compound	space group	case	functional	remark	result
SiH3SiH2 on Mo3Si(110) with Si termination and an F precoverage of 14.8 per nm²	-	surface cell area 1.35 nm²	rev-vdW-DF2	the surface itself rearranges; the layer rearranges into a higher form than its reference, and a lower one may exist; the layer has a lower arrangement that the search missed; may include a further rebuilding of the surface	minimum Si(ads)-Si(surf) bond distance 2.30 Å; shortest interfacial Si–Mo bond, adsorbate Si to surface Mo 2.76 Å; shortest interfacial H–Mo bond, adsorbate H to surface Mo 1.92 Å; d_max(Si-H) within the adsorbate 1.57 Å; intra-adsorbate Si–Si bond length 2.36 Å
a-SiO2 (4.1 OH/nm²)	-	band of the antisymmetric C-H stretch of CH3 bonded to O (6 modes per cell) at the reacting site after the step O-H* + Si(nPr)(OMe)3 → O-Si(OMe)3* + C3H8, cell area 1.5 nm²	PBEsol	not checked against measurements; one small patch, and a learned potential made the glass; the product may have lower forms; rough, from few k-points	integrated IR absorption intensity per cell, summed over both in-plane polarisations 600 km/mol
amorphous Ga-Zn oxide (Ga:Zn = 1:1)	-	O atom (of those within 4 Å) whose 1s level changes most at interstitial H (charge -1)	r²SCAN ΔSCF	not checked against measurements; a learned potential made the glass; without the cell's charged background, about 0.2 eV higher per unit of positive charge; some sites aren't minima in HSE06; some sites include a lasting rearrangement of the glass; most sites probably have a lower form	O 1s XPS binding energy shift from the oxygen average of the defect-free film, mean of the 6 sites coordinated to 1 Ga and 3 Zn -0.24 eV
C	Fd-3m	Pt on C's site, charge -1, spin 3/2, about Td symmetry, nucleus: C with 4 C at 1.49 to 1.56 Å, 2.59 Å from the atom with the most spin, mean of 12 alike	r²SCAN on HSE06 geometries	-	site spin magnetisation (Voronoi-cell integration) 0.013 electrons
wurtzite InN	#186	W atom occupying an In lattice site (W(In)), defects of charge +3 at 1 × 10²⁰ cm⁻³, no scattering by free electrons or holes	HSE06 (partly with r²SCAN force constants) + T-matrix and Boltzmann transport	the same calculation in r2SCAN missed its lab check on dopants that give free carriers; the defect's scattering is probably a little low; from a small supercell, whose images affect the defect strongly	phonon thermal conductivity normal to the c-axis at room temperature 53.8 W/mK; κL ∥ c at room temperature 54.6 W/mK
Os	#194	free-standing (0001) nanofilm (thickness 1.08 nm), thickness: 5 atomic layers, top-side adsorbate: ordered Cl at 7.7 atoms/nm², temperature: 300 K, transport direction: [1-100]	PBEsol on rescaled r²SCAN geometries	not checked against measurements; the adsorbed atoms are so close that they probably repel and overlap	ballistic conductance normalised to width 17.0 G₀/nm; area-specific ballistic conductance G_bal/A 1.22 ×10¹⁵ S/m²; ballistic conductance per unit area relative to bulk 1.08; σ/σ_bulk (same constant τ) 0.749; ballistic conductance normalised by that of the bare film for the same transport direction 0.774
monoclinic HfO2	#14	La–F defect pair (La(Hf)–F(O)), ground-state structure at each charge state q	r2SCAN	not checked against measurements	lowest eigenvalue of the elastic dipole tensor in charge state 0 (positive for lattice expansion) 13.8 eV; median of the three elastic dipole tensor eigenvalues for the defect with charge 0 (positive when the crystal tends to expand) 21.5 eV; largest principal value of the elastic dipole tensor in charge state 0 (positive for lattice expansion) 23.2 eV
zinc at the coincidence-lattice interface of molybdenum (110) with the tantalum-terminated (0001) face of WC-type TaN	-	ground-state solute site, one solute per 1.05 nm² of interface, lattice-matched at 15:14 surface cells with a 0.4° twist, TaN strained by 1.4% and -0.7%	r2SCAN	an idealized interface, with no sites tried inside the TaN	distance from the Zn solute to the nearest Mo atom 2.70 Å; distance from the Zn solute to the nearest Ta atom 2.74 Å; Bader partial charge of the Zn impurity atom -0.26 e; zinc solute atomic volume from Voronoi analysis 16.3 Å^3
C_i near the SiO2/4H-SiC(1-100) interface	-	depth 0.6 Å in amorphous SiO2 measured from interface 2, bonds to 1 O and 1 Si in the +2 charge state and to 3 Si in the -2 state	HISS	one site in one model; one charge is only metastable; the same calculation in HSE06 missed its lab check	(+2/+1) charge transition level above the VBM of 4H-SiC -0.04 eV
non-crystalline In-Ga oxide of metal composition In:Ga = 1:2	-	O atom (bonded to 2 In and 2 Ga; 3.65 Å from the defect) at an O vacancy (charge +2; the missing O was bonded to 1 In and 2 Ga; nearest metals Ga at 2.1 Å, In at 2.1 Å, Ga at 2.2 Å, Ga at 2.6 Å and Ga at 3.4 Å)	LAK on r²SCAN geometries	such values missed their lab check; a learned potential made the glass; the sign means little, as η is near 1	nuclear quadrupole coupling constant C_Q of ¹⁷O -1.35 MHz
the reaction RhCl(CO)2* → Rh(CO)2* + Cl* on Si-terminated MnP-type RhSi(011) (axes b < a < c) precovered with 20.2 Rh per nm²	-	1.58 nm² cell	rev-vdW-DF2	this method missed its lab check on clean surfaces' barriers; the surface itself rearranges	ETS − E(gas-phase reactant) -4.78 eV
non-crystalline In-Zn oxide of metal composition In:Zn = 5:1	-	O atom (of a hydroxyl; neighbours In at 2.15 Å (which has 5 O), In at 2.23 Å (5 O), In at 2.44 Å (6 O); H at 0.983 Å; 0.98 Å from the defect) at interstitial H (charge +1; as a hydroxyl; nearest metals In at 2.6 Å, In at 2.8 Å, In at 2.9 Å, In at 2.9 Å and In at 3.1 Å)	LAK ΔSCF on r²SCAN geometries	a learned potential made the glass; without the cell's charged background, about 0.2 eV higher per unit of positive charge	core-electron binding energy shift ΔCEBE of O 1s from the O mean in the defect-free film 1.92 eV
vacancy-compensated Ga-doped Pca2₁ Hf0.5Zr0.5O2, Ga on 12.5% of cation sites and vacancies on 3.12% of O sites	-	on a (001) polar-phase template at 0% epitaxial strain, in its own energetically favored orientation, one Hf14Zr14Ga4O62 quasirandom configuration	HSE06 on r²SCAN+rVV10 geometries	not checked against measurements	computed energy band gap (counting any defect levels) 5.44 eV
non-crystalline Ga-Zn oxide of metal composition Ga:Zn = 5:1	-	Ga atom (bonded to 4 O; 3.83 Å from the defect) at interstitial H (charge -1; as a hydroxyl; nearest metals Ga at 2.5 Å, Zn at 2.5 Å, Ga at 2.6 Å, Ga at 2.7 Å and Ga at 2.9 Å)	r2SCAN	such values missed their lab check; a learned potential made the glass; metals trap two of the electrons	⁷¹Ga quadrupolar coupling constant C_Q 16.2 MHz; η (EFG) 0.07
N5Ta3	#63	B atom occupying a N lattice site (B(N)), site 4c, CN = 4 (Ta), d_mean = 2.14 Å, Δμ(B) = -1.73 eV, Δμ(N) = -1.02 eV vs. elemental references	r²SCAN with HSE06 band edges	a lower state may be missing; not checked against measurements	defect formation energy of the +4 charge state for EF at the valence band edge -3.41 eV
second transition state in the aqueous cleavage of the Si-N bond of Si(OSiH3)2(NH2)-NHSiH3 (a cluster model of silicon oxynitride) by H2F3⁻	-	3 further explicit waters, etchant at 1 mol/L, associative path; at this point: H transfer	ωB97M-V/SMD//B3LYP-D4	-	Si–N(leaving group) Wiberg bond index 0.64; IAO charge on the central Si atom 1.86 e; intrinsic atomic orbital (IAO) charge of the departing nitrogen -1.09 e
threefold-coordinated Ga with a dangling bond, bonded to two Sb and one O, near the interface of Al2O3 on the Ga-terminated GaSb(001) surface	-	0.2 Å into the GaSb from interface 1, the upper cation-terminated (001) face of GaSb against Al2O3, total charge 0, reaction: Ga• + HF → Ga-F + H	r2SCAN	one path at one site in one model; the released atom ends up bonded, not free; an end point may not be fully relaxed; a higher saddle may be missing; more than one step, with one saddle converged; the path dips below its end; the products have a lower arrangement; not checked against measurements	reverse reaction barrier 0.98 eV
bimolecular oxidative-addition reaction between RhH(PF3)3(g) and HCl(g) producing RhH2Cl(PF3)3(g)	-	-	ωB97X-D3(BJ)	-	ΔS‡ (298 K, 1 bar, singlet path, vs. separated reactants) -145.5 J/(mol K); ZPE contribution to ΔH‡ relative to the separated reactants on the singlet surface 0.6 kJ/mol
amorphous In-Ga-Zn oxide (In:Ga:Zn = 1:4:1)	-	O atom (bonded to 2 In, 1 Ga and 1 Zn at 1.88 to 2.27 Å), defect-free, quenched sample 7	HSE06 on r²SCAN geometries	such values missed their lab check; a learned potential made the glass	nuclear quadrupole coupling constant C_Q of ¹⁷O 2.61 MHz
gas-phase dissociative ionization e⁻ + MgCp(iPr) → MgCp⁺ + iPr + 2 e⁻	-	-	PBE0-D3(BJ)//ωB97X-D3(BJ)	not checked against measurements	thermochemical threshold Eth(0 K) 8.65 eV
Al3Ti	#139	freestanding [001]-oriented nanowire, 1.06 nm in diameter,, D022, Al36Ti12 per repeat unit, i.e. 48 atoms	PBEsol on rescaled r²SCAN geometries	not checked against measurements; partly reconstructed from the ideal cut	energy per atom relative to the bulk crystal at 0 K 0.748 eV per atom; (E − E_bulk)/A at 0 K (A the nominal surface area) 2.03 J m-2
Si	Fd-3m	Mo on Si's site at the perfect 60° dislocation, Burgers vector 1/2⟨110⟩, line along ⟨110⟩, glide plane (111), core structure: glide set, with a 5/7 ring and its core atoms paired along the line, one defect per 15.4 Å of line	r2SCAN	-	dNN(Mo) at the dislocation core, q = 0 2.42 Å; Loewdin partial charge of the molybdenum atom at the dislocation core, for overall defect charge 0 0.22 e; local magnetic moment of Mo at the dislocation core, charge state 0 (Hirshfeld partitioning) 0.07 Bohr magnetons; lowest-energy site to core center distance (q = 0) 1.7 Å; excess Voronoi cell volume in the defect-free core at its preferred segregation site (charge state 0) 2.6 %
Ga-O bond breaking by OH⁻(aq) in Ga2O3 modeled as a GaCl2(H2O)-OGa(OH)2(H2O) cluster	-	3 extra explicit H2O, [etchant] = 1 M, hydrolysis pathway	ωB97M-V/C-PCM//B3LYP-D4	this method missed its lab check; the change with temperature is unreliable; the metal has fewer neighbors than in many solids, so may react far more easily than its film; the metal may hold too few waters; ωB97M-V's barriers on metals are below measured ones; forms with a further bridge, which can be much lower, were left out	log10(k_Eyring/s⁻¹) per bond at 80 °C with 1 mol/L etchant 9.2
SiTi	#62	vacancy-mediated migration of Ge, on the Si site, paired with a V_Si, axes b < c < a	PBEsol on r²SCAN geometries	not checked against measurements	solute–vacancy binding enthalpy at 0 K (positive when the pair is bound) 0.24 eV